First-principles data

1. amorphous SiO2 with 4.1 OH per nm², band of the O-H stretch of hydrogen-bonded OH bonded to Si (the lower in wavenumber of 2 such; one mode per cell) at the reacting site before the step O-H* + SiMe3(OMe) → O-SiMe2(OMe)* + CH4, 1.5 nm² cell: r²SCAN+rVV10 (remark: such values missed their lab check in r2SCAN+rVV10; one small patch, and a learned potential made the glass) harmonic wavenumber 3513 cm-1, harmonic wavenumber with D in place of H 2563 cm-1